Task: estimate the DFT (r2SCAN) result for HfPd2P2 (P-3m1).
Answer: density of states within about 0.4 eV of the Fermi energy 0.537 states/eV per atom

Q: What does MS-PBEl give for intermetallic InBi (P4/nmm)?
A: The density of states within about 0.4 eV of the Fermi energy is 0.326 states/eV per atom.

Q: What does DFT-LDA give for YGa3 (Pm-3m)?
A: The density of states within about 0.2 eV of the Fermi energy is 0.401 states/eV per atom and the Fermi velocity averaged over the Fermi surface is 7.775 10⁵ m/s.

Task: estimate the PET-OMat-S (machine-learned potential) result for $\mathrm{Mn_{Co}}$ in cobalt boride (CoB) (I4$_1$/amd) (1 in every 16 substituted).
Answer: substitutional energy -0.09 eV